Simulation summary

With HSE06 hybrid DFT, we obtain for rhombohedral Zn2GeO4 a calculated minimum vertical gap between the valence and conduction bands of 4.07 eV. In experiments on it, the band gap is 4.9 eV (300 K).
With HSE06 hybrid DFT, we obtain for CsZnSb (space group I4/mmm) a calculated minimum vertical gap between the valence and conduction bands of 1.49 eV and a calculated fundamental gap including spin–orbit effects of 1.13 eV.
With HSE06 hybrid DFT, we obtain for Cs28HgZn7P14 (space group R3) a calculated minimum vertical gap between the valence and conduction bands of 1.59 eV, a calculated fundamental gap including spin–orbit effects of 1.46 eV, a mass density of 3.57 g/cm³ and an E_compound − E_competing phases of 25 meV per atom.
With HSE06 hybrid DFT, we obtain for TiGeO4 (space group Cmmm) a calculated minimum vertical gap between the valence and conduction bands of 2.90 eV and a calculated fundamental gap including spin–orbit effects of 2.90 eV.
With HSE06 hybrid DFT, we obtain for Na2TaNbO4 (space group P-3m1) a calculated minimum vertical gap between the valence and conduction bands of 2.16 eV.
Calculations on CdAu2SiS4 (space group I-42d) with r2SCANh yield a calculated minimum vertical gap between the valence and conduction bands of 3.63 eV, a calculated fundamental gap including spin–orbit effects of 3.31 eV, a mass density of 5.05 g/cm³ and an E_compound − E_competing phases of 99 meV per atom.
With HSE06 hybrid DFT, we obtain for NaVMo2Se6 (space group P63/mcm) a calculated minimum vertical gap between the valence and conduction bands of 1.41 eV.
With HSE06 hybrid DFT, we obtain for α-NaAlO2 a calculated minimum vertical gap between the valence and conduction bands of 6.90 eV.
With HSE06 hybrid DFT, we obtain for SiC (space group P-3m1) a calculated minimum vertical gap between the valence and conduction bands of 3.67 eV, a mass density of 3.19 g/cm³ and an E_compound − E_competing phases of 96 meV per atom. Experiment gives SiC (cubic, F-43m) a smallest direct gap of 6.0 eV (300 K). Experiment gives SiC (phase not stated) a density of 3.21 g/cm³ (300 K).
With r2SCAN+U, we obtain for MgNb3O5 (space group P-1) a calculated minimum vertical gap between the valence and conduction bands of 1.08 eV.
With B3LYP, we obtain for Ca2TiO4 (space group I4/mmm) a calculated minimum vertical gap between the valence and conduction bands of 4.05 eV, a mass density of 3.61 g/cm³ and an E_compound − E_competing phases of 111 meV per atom.
Calculations on Na3Y2ScS6 (space group C2/m) with HSE06 hybrid DFT yield a calculated minimum vertical gap between the valence and conduction bands of 3.50 eV.